When Fe-B-Si amorphous alloy (25 at.% B and 10 at.% Si, balance Fe) is calculated with r2SCAN meta-GGA (remark: a learned potential made the glass), the harmonic lattice specific heat CV at 500 K is 0.554 kJ/(kg K) and the harmonic lattice specific heat CV at 600 K is 0.566 kJ/(kg K).

We ran r2SCAN+rVV10 on amorphous In73Si27 oxide (remark: a learned potential made the glass) and found that its harmonic lattice specific heat CV at 100 K is 0.180 kJ/(kg K), its harmonic lattice specific heat CV at 150 K is 0.261 kJ/(kg K), its harmonic lattice specific heat CV at 200 K is 0.324 kJ/(kg K), its harmonic lattice specific heat CV at 250 K is 0.372 kJ/(kg K), its harmonic lattice specific heat CV at 300 K is 0.409 kJ/(kg K) and its harmonic lattice specific heat CV at 400 K is 0.458 kJ/(kg K).

When a-S-Se-Ge (19 at.% Se and 14 at.% Ge, balance S) is calculated with r2SCAN+rVV10 (remark: a learned potential made the glass), the density is 2.73 g/cm^3.

When amorphous aluminum silicon lanthanum oxide (Al0.56Si0.3La0.14O1.65) is calculated with r2SCAN+rVV10 (remark: a learned potential made the glass), the ε∞ is 2.88 and the static dielectric constant is 9.64.

When a-LaZrYON (22.8 at.% La, 15.4 at.% Zr, 3.3 at.% Y, 35.7 at.% O and 22.8 at.% N) is calculated with r2SCAN+rVV10 (remark: a learned potential made the glass), the density is 5.833 g/cm^3, the Young's modulus (Y) is 95.433 GPa, the average number of nearest neighbors per cation is 5.811, the average bond length is 2.358 angstrom and the formation energy is -2.826 eV/atom.

When amorphous Ge49Sb14Se37 is calculated with r2SCAN+rVV10 (remark: a learned potential made the glass), the density is 5.065 g/cm^3, the Young's modulus (Y) is 38.799 GPa, the average number of nearest neighbors per atom is 3.130, the average bond length is 2.528 angstrom and the formation energy is -0.043 eV/atom.

When amorphous Al71Na29 oxide is calculated with r2SCAN+rVV10 (remark: a learned potential made the glass), the 300 K min. thermal conductivity (Cahill-Pohl) is 1.2 W/(m·K), the high-temperature minimum thermal conductivity (Cahill model) is 1.5 W/(m·K), the speed of sound (longitudinal) is 6.97 km/s and the transverse sound speed cT is 3.86 km/s.

We ran r2SCAN+rVV10 on amorphous hafnium aluminum lanthanum zirconium oxide (Hf0.42Al0.25La0.21Zr0.12O1.77) (remark: a learned potential made the glass) and found that its harmonic lattice specific heat CV at 500 K is 0.408 kJ/(kg K) and its harmonic lattice specific heat CV at 600 K is 0.422 kJ/(kg K).

When a-Se-Te-As (45 at.% Te and 5 at.% As, balance Se) is calculated with r2SCAN+rVV10 (remark: a learned potential made the glass; this method failed its lab check; its conductivities tend to be low), the thermal conductivity (Allen-Feldman, 100 K) is 0.130 W/(m·K), the thermal conductivity (Allen-Feldman, 150 K) is 0.135 W/(m·K), the thermal conductivity (Allen-Feldman, 200 K) is 0.137 W/(m·K), the thermal conductivity (Allen-Feldman, 250 K) is 0.138 W/(m·K), the thermal conductivity (Allen-Feldman, 400 K) is 0.139 W/(m·K) and the thermal conductivity (Allen-Feldman, 500 K) is 0.139 W/(m·K).

We ran HSE06 hybrid DFT on electrons trapped by the film itself in a-Al2HfO5 (mean over sites) (remark: this method failed its lab check; a learned potential made the glass) and found that its effective electron–electron correlation energy U (charge state -1) is 0.01 eV.

We ran r2SCAN+rVV10 on a-Te-Se-As (30 at.% Se and 11 at.% As, balance Te) (remark: a learned potential made the glass) and found that its harmonic lattice specific heat CV at 100 K is 0.187 kJ/(kg K), its harmonic lattice specific heat CV at 150 K is 0.209 kJ/(kg K), its harmonic lattice specific heat CV at 200 K is 0.218 kJ/(kg K), its harmonic lattice specific heat CV at 250 K is 0.223 kJ/(kg K), its harmonic lattice specific heat CV at 300 K is 0.226 kJ/(kg K) and its harmonic lattice specific heat CV at 400 K is 0.229 kJ/(kg K).

We ran r2SCAN+rVV10 on a-Ge-Sb-Se-S (31 at.% Sb, 25 at.% Se and 9 at.% S, balance Ge) (remark: a learned potential made the glass; its conductivities tend to be high) and found that its 300 K min. thermal conductivity (Cahill-Pohl) is 0.36 W/(m·K), its high-temperature minimum thermal conductivity (Cahill model) is 0.36 W/(m·K), its speed of sound (longitudinal) is 2.84 km/s and its transverse sound speed cT is 1.59 km/s.